{"compound": "Cd2B9N9", "space_group": "#2", "method": "r²SCAN, for the best-conducting or the mean polarisation", "energy ħω_pl of the lowest plasma resonance (highest-conductivity or mean polarisation) [eV]": 1.66}
{"compound": "ScV(BO3)2", "space_group": "#148", "method": "r²SCAN, quasi-harmonic to first order", "direction-averaged linear expansion coefficient αL(300 K) computed with the r2SCAN functional [×10⁻⁶ K⁻¹]": 5.1, "r²SCAN mean coefficient of linear thermal expansion (CLTE) between 300 and 1000 K [×10⁻⁶ K⁻¹]": 6.5, "r2SCAN Grüneisen parameter γ at 300 K": 1.02, "r2SCAN thermal pressure coefficient at 300 K [MPa/K]": 2.74}
{"compound": "K4Cu2O3", "space_group": "P-1", "method": "r²SCAN+U", "bulk modulus B0 [GPa]": 29}
{"compound": "ScSbSe3", "space_group": "#176", "method": "r²SCAN+rVV10", "density ρ [g/cm³]": 4.48, "energy above the convex hull of competing phases [meV atom⁻¹]": 32, "E_coh [eV/atom]": 4.11}
{"compound": "Sm3Os", "space_group": "#62", "method": "linear response in r²SCAN", "electron-phonon coupling constant λ (r2SCAN)": 0.46}
{"compound": "t-zirconia", "method": "DD-r²SCANH with spin-orbit coupling", "theoretical electronic band gap [eV]": 6.39, "experiment": "band gap 5.8 eV (tetragonal)"}
{"compound": "Pt2Ga2Al", "space_group": "#156", "method": "DFT-r2SCAN", "bulk modulus B0 [GPa]": 164}
{"compound": "KNaZn2As2", "space_group": "#164", "method": "DFT-HSE06", "theoretical electronic band gap [eV]": 1.30}
{"compound": "TiNiGe half-Heusler", "method": "HSE06 with spin-orbit coupling where it matters, at 300 K", "density of states effective mass for electrons mde with the HSE06 hybrid functional [m_0]": 1.79}
{"compound": "Ba9Pb16Zr6Ti2O25Se2S14", "space_group": "#42", "system": "gap: HSE06, wavelength: 365, period: 100, width: 30, height: 150", "method": "Meep, on r²SCAN with the gap of HSE06", "wire-grid PER at 365 nm [dB]": 43.7, "365 nm transmittance as a wire-grid polarizer [%]": 61}
{"compound": "CaGa2Te4", "space_group": "#166", "method": "HSE06+D3", "V/N [Å^3/atom]": 31.0}
{"compound": "Sc2RuGe", "space_group": "#216", "method": "DFT-HSE06", "V/N [Å^3/atom]": 16.3}
{"compound": "Hf2BeGeTe", "space_group": "P-6m2", "system": "element: Ge", "method": "r²SCAN+rVV10, harmonic", "lowest optical phonon frequency ω_opt(Γ) in r2SCAN (< 0 if imaginary) [cm⁻¹]": 126, "highest zone-centre mode frequency from r²SCAN, neglecting LO–TO splitting [cm⁻¹]": 636, "softest cell-doubling zone-boundary phonon in r2SCAN (imaginary frequencies given as negative) [cm⁻¹]": 54, "frequency of the leading phonon instability in r²SCAN (negative, 0 if no mode is unstable) [cm⁻¹]": 0, "ω_max (r2SCAN) [cm⁻¹]": 673, "average phonon frequency (r2SCAN) [cm⁻¹]": 228}
{"compound": "Sc6WO12", "space_group": "#148", "system": "(0001)-oriented surface", "method": "DFT-r2SCAN", "surface energy per unit area [J/m^2]": 1.17}
{"compound": "GeSi2As3", "space_group": "#36", "system": "carriers: holes", "method": "DFT-HSE06", "hole mass mh along the lowest-mass direction with the HSE06 hybrid functional [m_0]": 0.12, "HSE06-calculated hole mass mh along the highest-mass direction [m_0]": 0.70, "assured m*_DOS,h (HSE06) [m_0]": 0.36, "hole Fermi surface complexity factor (HSE06)": 1.6, "assured p-type complexity factor at the HSE06 level": 1.6, "minimum vertical separation between the two highest valence bands near the VBM (HSE06) [eV]": 1.08}
{"compound": "PbCu3Ti2O7", "space_group": "#193", "method": "Meep, on r²SCAN", "image contrast of the mask's dense lines [%]": 99.7, "mask ΔBF between two pitches [nm]": 7.5}
{"compound": "praseodymium nitride", "space_group": "#160", "method": "optB86b-vdW", "remark": "4f moments left out", "magnetic moment [μB/atom]": 0.00}
{"compound": "V13O16", "space_group": "I-43m", "method": "DFT-r2SCAN", "G-modulus [GPa]": 78, "E-modulus [GPa]": 205}
{"compound": "K3TeSe2Cl", "space_group": "Amm2", "method": "DD-RSH-CAM with spin-orbit coupling", "theoretical electronic band gap [eV]": 2.70}
{"compound": "Ca3GeN3", "space_group": "#148", "system": "(01-12)-oriented surface", "method": "DFT-r2SCAN", "surface energy per unit area [J/m^2]": 1.02}
{"compound": "NdCuSb2", "space_group": "#129", "system": "(111)-oriented surface", "method": "DFT-r2SCAN", "surface energy per unit area [J/m^2]": 0.80}
{"compound": "ZnGa2GeAs4", "space_group": "#121", "system": "temperature: 300", "method": "Boltzmann equation in r²SCAN+rVV10", "average lattice thermal conductivity at 300 K (r2SCAN+rVV10) [W/m-K]": 27.1, "smallest principal value of the lattice thermal conductivity tensor at 300 K from the Boltzmann transport equation with r²SCAN [W/m-K]": 27.04, "κph anisotropy ratio (max/min, 300 K, r2SCAN-BTE)": 1.00, "mean relative phonon linewidth at 300 K (BTE, r2SCAN) [%]": 0.61, "wave-like tunneling fraction of the lattice thermal conductivity at 300 K from the Boltzmann transport equation with r2SCAN [%]": 0.82}
{"compound": "LiLuTi2O6", "space_group": "#62", "method": "DFT-r2SCAN", "density ρ [g/cm³]": 6.17, "E_coh [eV/atom]": 6.58}
{"compound": "Pb3In2S6", "space_group": "C2/m", "method": "DFT-r2SCAN", "static dielectric constant ε0": 54.9}